At the DFT (r2SCAN) level, RhPdAs in P4/nmm shows a volume of 15.5 Å³/atom.